{"compound": "interstitial hydrogen just below the tungsten (100) surface", "system": "most stable subsurface site at depths of 2.15 to 4.3 Å, 1.2 H per nm²", "method": "rev-vdW-DF2", "vibrational frequency of H in the fixed host (lowest of three modes) [cm⁻¹]": 1123, "vibrational frequency of H in the fixed host (middle of three modes) [cm⁻¹]": 1436, "vibrational frequency of H in the fixed host (highest of three modes) [cm⁻¹]": 1603}